DFT results

formula, symmetry, case, functional, remark, result
orthorhombic SrSnO3, Pnma, -, the Wannier-Mott model (on r²SCAN's masses and permittivity), by the Wannier-Mott model, calculated excitonic binding energy entering the optical bandgap 0.25 eV
rhombohedral TaNbCN, "R3m, No. 160", NSP calculation, DFT (r2SCAN), -, density ρ 11.26 g/cm3; E_coh 7.60 eV per atom; electronic DOS g(EF) 0.46 per eV per atom
MoNi5Be4, P4/mmm, -, DFT (r2SCAN), -, magnetization M 0.0 μB/atom
RbAu2TaSe4, Ama2, -, DFT (PBE), -, magnetization M 0.0 μB/atom
Mn4NCl5, C222, -, r²SCAN+U+rVV10, -, calculated minimum direct band gap 2.90 eV
ZnMn3Se4, Pmn21, -, DFT (r2SCAN), -, ΔEf -0.9 eV per atom
cubic Mn2TaSn, "Fm-3m, No. 225", -, DFT (r2SCAN), -, ΔEf -0.1 eV per atom
RbPO3, P21/c, -, DFT (PBE), -, magnetization M 0.0 μB/atom
monoclinic ErS2, "P21/c, No. 14", -, DFT (PBEsol), -, ΔEf -1.8 eV per atom
trigonal SrGaSiH, "P-3m1, No. 164", -, DFT (r2SCAN), -, density ρ 4.11 g/cm3; decomposition energy (negative if stable) 9 meV atom⁻¹; E_coh 3.41 eV per atom
IrTeBr, P63mc, -, r²SCAN+D4, -, cell volume per atom 26 Å^3/atom
tetragonal Rb4GeSe4, "P42/nmc, No. 137", -, DFT (PBE), -, cell volume per atom 38 Å^3/atom